CaMgGe (Pnma), (100) surface plane, 18.5 Å film
functional: DFT-HSE06
calculated lowest direct bandgap: 0.565 eV

VB₃ (R-3m), (11-20) surface plane, 4.4 Å film
functional: DFT-r2SCAN
D(E) averaged from about 0.2 eV below to about 0.2 eV above E_F: 0.316 states/eV per atom